First-principles data

crystal; system; method; remark; result
gas-phase oxidative addition Ru(dmbd)(CO)2 + Si2H6 → Ru(SiH3)2(dmbd)(CO)2; dmbd: 2,3-dimethylbutadiene; transition-state theory with Eckart tunneling on ωB97M-V//ωB97X-D3(BJ); "this method missed its lab check on rates; overstated, as the saddle lies below the reactants; may be far slower at low pressure; another path may be far faster"; "log10 of the bimolecular rate constant in cm³/(molecule·s) at 100 °C (high-pressure limit) -12.5; log10 of the bimolecular rate constant in cm³/(molecule·s) at 200 °C (high-pressure limit) -13.1; log10 of the bimolecular rate constant in cm³/(molecule·s) at 300 °C (high-pressure limit) -13.5; log10 of the bimolecular rate constant in cm³/(molecule·s) at 400 °C (high-pressure limit) -13.7"
the gas-phase oxidative addition WCp2 + H2O → WHCp2(OH); -; transition-state theory with Eckart tunneling on r2SCAN-D4//ωB97X-D3(BJ); "the same calculation in ωB97M-V missed its lab check on rates; needs a change of spin, so may be far slower; may be far slower at low pressure; strong spin-orbit coupling is left out"; "base-10 logarithm of the bimolecular rate constant in cm³ molecule⁻¹ s⁻¹ for the singlet path at 100 °C in the high-pressure limit -15.7; base-10 logarithm of the bimolecular rate constant in cm³ molecule⁻¹ s⁻¹ for the singlet path at 200 °C in the high-pressure limit -15.4; base-10 logarithm of the bimolecular rate constant in cm³ molecule⁻¹ s⁻¹ for the singlet path at 300 °C in the high-pressure limit -15.1; base-10 logarithm of the bimolecular rate constant in cm³ molecule⁻¹ s⁻¹ for the singlet path at 400 °C in the high-pressure limit -14.9"